Compound; Symmetry; Case; Theory; Remark; Result
Ti atom at the [11̄00]-axis symmetric tilt grain boundary on the (112̄4) plane of hcp Ru; -; solute coverage of one atom per 0.65 nm²; RPBE; the same calculation in r2SCAN missed its lab check; segregation energy from a substitutional site in bulk Ru (negative if bound) (most stable site) -0.38 eV
amorphous indium zinc oxide with an atomic In:Zn ratio of 1:3; -; "Zn atom (bonded to 4 O and 1 H; to 4 O without the defect; 1.71 Å from the defect) at interstitial H (charge -1; as H on metal; nearest metals Zn at 1.7 Å, Zn at 1.7 Å, Zn at 2.6 Å, Zn at 2.6 Å and Zn at 2.7 Å)"; LAK on r²SCAN geometries; "such values missed their lab check; a learned potential made the glass; usually not the lowest form at this charge"; quadrupole coupling C_Q of ⁶⁷Zn -21.6 MHz
gas-phase dissociative ionization e⁻ + BBr3(PMe3) → BBr3 + PMe3⁺ + 2 e⁻; -; -; B2GP-PLYP-D3(BJ)//ωB97X-D3(BJ); not checked against measurements; thermochemical threshold energy at 0 K 9.30 eV
4H-silicon carbide; -; Mgᵢ defect; DFT-HSE06; -; distance from the Mg atom to its nearest neighbour, C (charge +2) 2.03 Å
gaseous IF6; -; name: iodine hexafluoride; binary-encounter-Bethe (BEB) theory on Hartree-Fock orbitals with an ωB97M-V threshold; "not checked against measurements; its ionization threshold is unsure"; "electron-impact ionization rate coefficient (Maxwellian electrons, kT = 2 eV) 1.7e-17 m³/s; electron-impact ionization rate coefficient (Maxwellian electrons, kT = 3 eV) 2.3e-16 m³/s; electron-impact ionization rate coefficient (Maxwellian electrons, kT = 5 eV) 2.8e-15 m³/s; electron-impact ionization rate coefficient (Maxwellian electrons, kT = 10 eV) 2.7e-14 m³/s"
amorphous indium zinc oxide with an atomic In:Zn ratio of 1:5; -; "Zn atom (bonded to 3 O and 1 H; to 4 O without the defect; 1.98 Å from the defect) at an O vacancy holding two H (charge 0; as two H on metals; the missing O was bonded to 1 In and 3 Zn; nearest metals Zn at 2.0 Å, Zn at 2.1 Å, In at 2.4 Å, Zn at 2.6 Å and Zn at 2.6 Å)"; DFT-r2SCAN; "such values missed their lab check; a learned potential made the glass"; "quadrupole coupling C_Q of ⁶⁷Zn 40.3 MHz; field-gradient asymmetry η 0.50"
CF₂ on the bare RuAl(110) surface; -; molecular adsorption, coverage 1.00 nm⁻²; r²SCAN+rVV10; at best metastable, as a reacted form is lower in r2SCAN+rVV10; "deformation energy of the surface 0.18 eV; deformation energy of the adsorbate 0.26 eV; interaction energy of the deformed adsorbate and surface -3.55 eV; nonlocal dispersion term of the adsorption energy -0.20 eV; zero-point energy change on adsorption 0.04 eV; highest harmonic wavenumber of the adsorbate 943 cm-1"
gaseous Mo(iPr)Cl5; -; name: pentachloro(isopropyl)molybdenum; ωB97X-D3(BJ); -; "Hirshfeld charge on the Mo atom 0.65 e; Hirshfeld charge on the isopropyl ligand 0.13 e; least positive Hirshfeld charge on one Cl atom -0.23 e; most positive Hirshfeld charge on one Cl atom -0.10 e"
amorphous organosilicate dielectric (SiCOH) containing one -CH3 group per silicon atom (simulated as Si₂₂C₂₂O₃₃H₆₆); -; one He atom, saddle point at a single cell's diffusion bottleneck, whose center is 1.49 Å from the closest atom of the guest-free glass, closest contact d(He–H) = 2.26 Å; r²SCAN+rVV10; the glass is a bond-switching model; "harmonic wavenumber of the guest with the glass held still (highest mode) 280 cm-1; harmonic wavenumber of the guest with the glass held still (2nd highest mode) 260 cm-1"
2H-tungsten diselenide; -; Ruᵢ defect; DFT-HSE06; -; "distance from the Ru atom to its nearest neighbour, Se (charge +2) 2.50 Å; distance from the Ru atom to its nearest neighbour, Se (charge +1) 2.36 Å; distance from the Ru atom to its nearest neighbour, Se (charge 0) 2.33 Å; distance from the Ru atom to its nearest neighbour, Se (charge -1) 2.31 Å; distance from the Ru atom to its nearest neighbour, Se (charge -2) 2.30 Å"
otherwise H-covered Si(110); -; band of the wag of SiH2 bonded to Cl and Ge (one mode per cell) at the reacting site after the step SiH2Cl2(g) → SiH2Cl* + Cl* (at two bonded surface atoms (bare Ge and bare Ge)), 1.3 nm² cell; r²SCAN+rVV10; the product may have lower forms; "harmonic wavenumber 802 cm-1; harmonic wavenumber with D in place of H 598 cm-1"
gas-phase dissociative electron attachment e⁻ + GeMe3I → GeMe2I⁻ + CH3; -; -; B2GP-PLYP-D3(BJ)//ωB97X-D3(BJ); not checked against measurements; thermochemical threshold energy at 0 K 1.12 eV
LaPd₂Al₃; #191; structure optimized with r2SCAN; DFT-HSE06; -; "ballistic conductance per area (across the (0001) plane) 0.460 ×10¹⁵ S/m²; ballistic conductance per area (across the (10-10) plane) 0.640 ×10¹⁵ S/m²; ballistic conductance per area (across the (11-20) plane) 0.654 ×10¹⁵ S/m²; ballistic conductance per area (across the (10-11) plane) 0.613 ×10¹⁵ S/m²"
amorphous phase of In-Ga-Zn-O with 4:2:3 cation stoichiometry; -; O atom (neighbours Ga at 1.83 Å (which has 4 O), Ga at 1.97 Å (5 O), In at 2.15 Å (6 O)), defect-free quenched configuration #1, spectral broadening 1 eV, measured ZnO peak used as the energy calibration standard; r²SCAN with half a core hole; "such values missed their lab check; a learned potential made the glass"; "onset of the O K-edge absorption (where the cross-section reaches 0.25 Mb) 532.33 eV; centroid of the O K-edge absorption (over 528 to 548 eV) 538.95 eV; peak energy of the O K-edge absorption (1st of 2 peaks) 534.6 eV; peak energy of the O K-edge absorption (2nd of 2 peaks) 539.8 eV"
bare Al(110); -; recoil ejection of Al from the surface, kick along the outward normal to the Al atom, which has 7 Al-Al bonds to the surface and is outermost, 0.90 nm² cell at 0 K, one trajectory after a recoil of 4.102 eV; r²SCAN molecular dynamics; -; "kinetic energy of the Al along the normal (at 9.73 fs) 3.74 eV; kinetic energy of the Al along the normal (at 20.57 fs) 3.11 eV; kinetic energy of the Al along the normal (at 30.44 fs) 2.63 eV; kinetic energy of the Al along the normal (at 43.45 fs) 2.11 eV; kinetic energy of the Al along the normal (at 58.16 fs) 1.58 eV; kinetic energy of the Al along the normal (at 72.36 fs) 1.17 eV"
SiH₂I on Si-terminated CoSi₂(111); -; -; rev-vdW-DF2; -; "net Bader charge on the adsorbate -0.03 e; work function change on adsorption (one adsorbate per 1.12 nm²) 0.24 eV; highest harmonic wavenumber of the adsorbate 2096 cm-1"